First-principles data

Cd2Nb4TiZr (Pmmm, No. 47), (2,2) superlattice by r2SCAN → density of states within about 0.4 eV of the Fermi energy 1.117 states/eV per atom
WBO4 (I-4, No. 82) by r2SCAN → E_f -2.04 eV/atom
PtPdCoFe3 (P2/m, No. 10), (1,1) superlattice by PET-OMat-S (machine-learned potential) → Hill shear modulus 69.29 GPa, Hill Young's modulus EH 184.7 GPa, VRH Poisson's ratio 0.333, polycrystalline P-wave velocity 4.990 km s⁻¹, polycrystalline shear wave velocity 2.496 km s⁻¹, Debye temperature ΘD from the average sound velocity 353.3 K
NiRh2ScB (P4/mmm, No. 123) by r2SCAN → E_f -0.75 eV/atom